## wurtzite GaN (P63mc), Ca on Ga's site next to Si on Ga's site, charge +1, spin 1/2, about C1 symmetry, nucleus: N with 4 Ga at 1.93 to 1.96 Å, 2.89 Å from the atom with the most spin
r2SCAN on HSE06 geometries results
remark: in a test radical the isotropic part was over 25% off the all-electron value
¹⁴N isotropic hyperfine coupling constant: 5.11 MHz
nitrogen-14 anisotropic hyperfine parameter (A∥ − a)/2: 3.92 MHz

## the reaction H2* → 2 H* on Mo(321) precovered with 6.3 I per nm², 1.11 nm² cell
rev-vdW-DF2 results
remark: this method missed its lab check on clean surfaces' barriers; getting through the layer probably has a higher barrier; the saddle is mainly another motion than the bond's breaking; it binds differently on the clean surface
difference in gas-referenced transition-state energy between the covered and clean surfaces (covered − clean): 0.41 eV

## hydroxylated α-Al₂O₃(0001) (15.3 bridging OH/nm²), band of the symmetric Mo-Cl stretch of Cl bonded to Mo (mixed with the motion of the slab's own bonds; skeletal bend at Mo bonded to three Cl and two O; one mode per cell) at the reacting site after the step O-MoCl4* + H2O → O-MoCl3(OH)* + HCl (earlier: MoCl5 binds at O-H and loses Cl as HCl), in-plane cell area of 1.4 nm²
r2SCAN+rVV10 results
remark: the product may have lower forms; less sure, as it couples to atoms that were held
contrib. of named motion to band: 49 %

## Sb substituting for Se in free-standing monolayer 1T-SnSe₂
r2SCAN+rVV10+SOC results
remark: such values missed their lab check
transition level ε(1+/1-) measured from the VBM: 0.88 eV
transition level ε(1+/1-) measured down from the CBM: 0.19 eV
CTL (+1/-1) w.r.t. vacuum: -5.41 eV

## amorphous In-Ga-Zn oxide (In:Ga:Zn = 1:1:2), O atom (bonded to 3 In and 1 Zn; 2.83 Å from the defect) at an O vacancy (charge +2; the missing O was bonded to 2 In and 2 Zn; nearest metals Zn at 2.3 Å, In at 2.3 Å, In at 2.3 Å, Zn at 2.8 Å and Zn at 3.2 Å)
HSE06 on r2SCAN geometries results
remark: such values missed their lab check; a learned potential made the glass
oxygen-17 quadrupolar coupling C_Q: 1.98 MHz

## amorphous Ga₂O₃ network, one Kr atom, lowest-energy interstitial site of one cell, centre 1.38 Å from the nearest pristine host atom, shortest contact with the host Kr···O 2.78 Å, static configuration
r2SCAN+rVV10 results
remark: a learned potential made the glass; bonds of the glass change
net charge on the Kr atom by Bader partitioning: 0.02 e
maximum displacement d_max of any glass atom: 1.95 Å
host strain energy: 0.78 eV
residual strain energy after gas removal: 0.28 eV

## amorphous In-Ga-Zn oxide (In:Ga:Zn = 2:1:3), Zn atom (bonded to 4 O; 3.88 Å from the defect) at interstitial H (charge -1; as a hydroxyl; nearest metals Zn at 2.4 Å, Zn at 2.5 Å, Ga at 2.5 Å, In at 2.8 Å and Ga at 3.0 Å)
r2SCAN meta-GGA results
remark: such values missed their lab check; a learned potential made the glass; metals trap two of the electrons, and in HSE06 such forms are almost never as stable as charge +1; includes a lasting rearrangement of the glass
nuclear quadrupole coupling constant C_Q of ⁶⁷Zn: 12.2 MHz
electric-field-gradient (EFG) asymmetry η: 0.70

## a single Pd adatom on Si(111), with one H on each top Si atom
transition-state theory on HSE06//r2SCAN+rVV10 with r2SCAN+rVV10's prefactor results
remark: the same calculation in r2SCAN+rVV10 missed its lab check on barriers; the adatom is metastable, as it's lower once it enters or rearranges the surface; it lies within the top layers, so is no ordinary adatom; the saddle lies beneath the surface
k_hop per path along the easiest direction (T = 25 °C): 3.3e+08 s⁻¹
k_hop per path along the easiest direction (T = 100 °C): 2e+09 s⁻¹
k_hop per path along the easiest direction (T = 250 °C): 1.5e+10 s⁻¹
k_hop per path along the easiest direction (T = 400 °C): 4.7e+10 s⁻¹

## trigonal HfS₂ (P-3m1), 1T, uniaxial stress, tensile along [10-10], other stress components fully relaxed
r2SCAN+rVV10 results
remark: past the first instability in r2SCAN+rVV10
stored elastic energy at 15% elongation: 181.9 meV atom⁻¹
stored elastic energy at 17.5% elongation: 235.8 meV atom⁻¹
stored elastic energy at 20% elongation: 292.3 meV atom⁻¹
stored elastic energy at 22.5% elongation: 349.8 meV atom⁻¹
stored elastic energy at 25% elongation: 406.9 meV atom⁻¹
stored elastic energy at 27.5% elongation: 462.3 meV atom⁻¹

## wurtzite BeO (P63mc), P on Be's site, charge +1, no free-carrier scattering, 1e20 defects/cm³, averaged over directions
HSE06 (partly with r2SCAN force constants) + T-matrix and Boltzmann transport results
remark: the same calculation in r2SCAN missed its lab check on dopants that give free carriers; the defect's scattering is probably a little low; from a small supercell, whose images affect the defect strongly
κ_L (300 K, defect IFC perturbation only): 129 W/(m K)

## O vacancy near the amorphous HfO₂/amorphous SiO₂ interface (model 2), 0.3 Å into the amorphous HfO2 from interface 1, total charge 0, reaction: the O vacancy + H2 → 2 H on its cations
RPBE results
remark: one path at one site in one model; the H2 is bound to the site; may include a change elsewhere in the stack; the start was held apart, and is no minimum; not checked against measurements
total-energy change from initial to final state: -1.00 eV

## an extra Sn atom in hydrogenated amorphous carbon (a-C:H) with 36% H, charge +2, Fermi level at mid-gap, mean over cells' lowest sites
HSE06 on r2SCAN geometries results
remark: not checked against measurements; the glass is a bond-switching model; charge or spin leaves the guest in some cells
solution energy relative to a free Sn atom: 2.35 eV

## CH₂CCHC(CH₂)O adsorbed on Al/Cu-terminated η2-CuAl(001) (axes b < c < a)
rev-vdW-DF2 results
net Bader charge of the adsorbate: -2.46 e
work function change upon adsorption at one adsorbate per 1.23 nm²: -0.08 eV
highest harmonic vibrational frequency of the adsorbate: 3096 1/cm

## quartz (SiO₂) (P3₂21), (F_O–Hf_Si) defect complex, charge 0, spin 1/2, about C1 symmetry, nucleus: F with 1 Hf at 1.99 Å and 1 Si at 2.18 Å, part of the defect, 2.18 Å from the atom with the most spin
PBEsol on HSE06 geometries results
remark: this charge is never the stable one; in a test radical the isotropic part was over 25% off the all-electron value
isotropic ¹⁹F hyperfine coupling constant: 455 MHz
anisotropic ¹⁹F hyperfine constant b (A∥ = a + 2b): 200 MHz

## TS geometry for migration of atomic nitrogen into Rh(100), N adlayer at 5.2 atoms nm⁻², 3 per cell, its weakest-bound atom between the most stable site no deeper than 2.15 Å and the most stable site 2.15–4.3 Å deep, other adatoms left on the surface
rev-vdW-DF2 results
max. host atom displacement (combined effect of all N in the cell): 0.86 Å
total host strain energy E_strain from all N atoms in the cell: 2.72 eV

## transition state of the first step in aqueous-phase Si-Ge cleavage of the SiGe model compound Si(GeH₃)(OH)₂-GeH₃ by F⁻, 2 further explicit waters, etchant at 1 mol/L, associative path; at this point: Si-F forms
B3LYP-D4/C-PCM results
length of the Si–Ge bond to the leaving group: 2.399 Å
abs(ν_imag): 135 1/cm
length of the forming Si–F bond: 2.139 Å
angle between the incoming and leaving groups at the reaction center: 80 °

## amorphous In-Zn oxide (In:Zn = 1:3), O atom (bonded to 2 In and 2 Zn; 3.88 Å from the defect) at interstitial H (charge +1; as a hydroxyl; nearest metals Zn at 2.2 Å, Zn at 2.3 Å, Zn at 2.5 Å, Zn at 2.7 Å and Zn at 2.7 Å)
r2SCAN meta-GGA results
remark: not checked against measurements; a learned potential made the glass; without the cell's charged background, about 0.2 eV higher per unit of positive charge; with the core hole its sign may differ
initial-state contribution to the O 1s binding energy shift from the average over O atoms in the defect-free film: -0.05 eV
ΔE_B(O 1s, initial state) with respect to the same site in the defect-free cell: 0.01 eV

## tetragonal SrTiO₃ (I4/mcm), Ag_Ti, spin magnetic moments of 2 and 1 μB in charge states -1 and -2, respectively
DD-r2SCAN results
remark: depends on the cell's size; may include a distortion of the host itself
transition level ε(1-/2-) measured from the VBM: 1.81 eV
transition level ε(1-/2-) measured down from the CBM: 1.94 eV

## amorphous InGaZnO_x (In/Ga/Zn molar ratio 1/1/4), H atom (neighbours Zn at 1.75 Å (which has 3 O), Zn at 1.76 Å (3 O), Zn at 2.00 Å (2 O); nearest O at 2.79 and 2.86 Å) at an O vacancy holding one H (charge -1; as H on metal; the missing O was bonded to 1 In and 3 Zn; nearest metals Zn at 1.7 Å, Zn at 1.9 Å, Zn at 2.0 Å, In at 2.4 Å and Zn at 3.6 Å)
LAK on r2SCAN geometries results
remark: such values missed their lab check, which had only other elements; a learned potential made the glass; it may ionize in a larger cell; metals trap two of the electrons, and in HSE06 such forms are almost never as stable as charge +1; includes a lasting rearrangement of the glass
²H NMR quadrupolar coupling parameter C_Q: -0.033 MHz
electric-field-gradient (EFG) asymmetry η: 0.75

## amorphous SiO₂/amorphous InGaZnO₄ heterostructure, added O atom (bonded to 2 Si at 1.59 to 1.73 Å with an angle of 148°; 1.6 Å into the amorphous SiO2 from the interface) at interstitial O (charge -2; 1.6 Å into the amorphous SiO2 from the interface) in a stack
PBEsol ΔSCF on HSE06 geometries results
remark: atoms' shifts narrowly missed their lab check; one small model of the interface; includes a wider rearrangement of the stack; atoms move off their sites; includes this model's interface dipole
O 1s core-electron binding energy shift (ΔCEBE), zeroed at the interior average of the amorphous InGaZnO₄ film without the defect: -0.12 eV
initial-state contribution to the O 1s core-level shift relative to the mean line position inside defect-free amorphous InGaZnO₄: -1.62 eV
total minus initial-state O 1s BE shift, both measured from the mean line inside the amorphous InGaZnO₄ with the defect absent: 1.50 eV

## non-crystalline Ga-Zn oxide of metal composition Ga:Zn = 2:1, O atom (bonded to 2 Ga and 1 Zn; 3.12 Å from the defect) at an O vacancy holding one H (charge +1; as H on metal; the missing O was bonded to 3 Ga; nearest metals Ga at 1.8 Å, Ga at 1.9 Å, Ga at 2.8 Å, Ga at 3.5 Å and Ga at 3.7 Å)
r2SCAN meta-GGA results
remark: not checked against measurements; a learned potential made the glass; includes a lasting rearrangement of the glass; without the cell's charged background, about 0.2 eV higher per unit of positive charge; with the core hole its sign may differ
initial-state contribution to the O 1s binding energy shift from the average over O atoms in the defect-free film: 0.41 eV
ΔE_B(O 1s, initial state) with respect to the same site in the defect-free cell: 0.14 eV

## gaseous Rh(hfac)(C2H4)2, name: bis(ethylene)(hexafluoroacetylacetonato)rhodium
binary-encounter-Bethe (BEB) theory on G0W0 levels//ωB97X-D3(BJ) results
remark: not checked against measurements
peak electron-impact TICS: 36.1 Å²
electron energy at the ionization cross section maximum: 90 eV

## amorphous InGaZnO_x (In/Ga/Zn molar ratio 10/1/1), nearest metal to an H on metal at an O vacancy holding one H (charge -1; with two electrons trapped on metals)
LAK on r2SCAN geometries results
remark: such values missed their lab check, which had only other elements; a learned potential made the glass; most sites may ionize in a larger cell; some sites aren't minima in HSE06; some sites include a lasting rearrangement of the glass; most sites are probably less stable than at charge +1
average absolute ¹¹⁵In quadrupole coupling constant C_Q over 17 sites occupied by In: 244 MHz
smallest absolute ¹¹⁵In quadrupole coupling constant C_Q among 17 sites where the atom is In: 67 MHz
¹¹⁵In C_Q magnitude (max. of 17 In sites): 434 MHz
1σ spread in the magnitude of C_Q(¹¹⁵In) across 17 In sites: 103 MHz
size of the quadrupole coupling C_Q of ¹¹⁵In, mean over the 11 sites where it's bonded to 4 O and 1 H: 251 MHz
size of the quadrupole coupling C_Q of ¹¹⁵In, mean over the 6 sites where it's bonded to 5 O and 1 H: 233 MHz

## rutile TiO₂, Pt_Ti, charge +2, spin 1, about C1 symmetry, nucleus: Ti with 6 O at 1.81 to 2.14 Å, 2.14 Å from the atom with the most spin, mean of 2 alike
HSE06 hybrid DFT results
N↑ − N↓ in the atom's Voronoi cell: -0.015 electrons
s-orbital spin population in the atom's PAW sphere: -0.001 electrons
N_p↑ − N_p↓ in the atom's PAW sphere: -0.002 electrons
atomic d spin population ρ_d (PAW sphere): -0.013 electrons